Simulation summary

We ran LAK on r²SCAN geometries on a Ga atom (with a share of the trapped electrons; neighbours O at 1.96, 1.97 and 1.97 Å; nearest metal Zn at 2.66 Å; 1.22 Å from the defect) at an O vacancy (charge 0; the missing O was bonded to 2 Ga and 2 Zn; nearest metals Ga at 1.2 Å, Zn at 1.8 Å, Zn at 1.9 Å, Ga at 2.6 Å and Ga at 2.9 Å) in amorphous InGaZnO4 of low density (5.53 g/cm³) (remark: such values missed their lab check; a learned potential made the glass) and found that its gallium-71 quadrupolar coupling C_Q is 16.9 MHz and its quadrupole asymmetry parameter η is 0.71.